Calculated properties

Formula  Case  Theory  Remark  Result
Ru(0001) slab with H adatoms in threefold fcc sites at full monolayer coverage  surface Ru atom (bonded to 3 H and 9 Ru, and to Br of the adsorbate; 0.1 Å above the adsorbate-free surface's top heavy atom) beside reacted Br2 (split into 2 × Br (on Ru)), coverage 0.99 per nm²  r2SCAN ΔSCF on r2SCAN+rVV10 geometries  other products may be lower  core-level Ru 3d5/2 binding energy (from the Fermi level, calibrated to one measured line) 279.95 eV; core-level Ru 3d5/2 binding-energy shift (relative to the substrate's own line) -0.05 eV; initial-state part of the Ru 3d5/2 shift (relative to the substrate's own line) 0.01 eV; final-state (screening) part of the Ru 3d5/2 shift (relative to the substrate's own line) -0.06 eV
clean (110)-oriented RuAl surface  surface Ru atom (bonded to H, 6 Al and 4 Ru, and to C of the adsorbate; 0.1 Å above the adsorbate-free surface's top heavy atom) beside reacted HCOOH (split into CHO2 (on Al and Ru) and H (on Ru)), coverage 1.00 per nm²  RPBE ΔSCF on r2SCAN+rVV10 geometries  its lab check passed, but had no case like this; its calibration, in a metal, may not carry over; other products may be lower  core-level Ru 3d5/2 binding energy (from the Fermi level, calibrated to one measured line) 279.18 eV